Simulation summary

- PdSi in Pnma, 0.2 at.% excess Si: PBEsol + transition-state theory with r2SCAN vibrations (remark: the same calculation in r2SCAN missed its lab check on diffusion in compounds; a lower path may exist) E<sub>a</sub>(Pd, ∥ c, 300 °C) for net transport, non-tracer 2.26 eV, log₁₀(D<sub>c</sub> / cm² s⁻¹) for net Pd transport at 100 °C (non-tracer) -34.1, log₁₀(D<sub>c</sub> / cm² s⁻¹) for net Pd transport at 300 °C (non-tracer) -23.7, log₁₀(D<sub>c</sub> / cm² s⁻¹) for net Pd transport at 400 °C (non-tracer) -20.7